Task: estimate the PBEsol+D3 result for 3C-SiC (F-43m, cubic) (+1% equibiaxial strain in (001)).
Answer: electron effective mass 0.30 electron masses
As measured, unstrained SiC (zincblende, F-43m) has an electron mass of 0.31 m_e.

Task: estimate the SCAN result for scandium niobium oxide (ScNbO4) (Cmmm, orthorhombic) ([100], [001] shear strain component = +2.4%).
Answer: electron effective mass 0.87 electron masses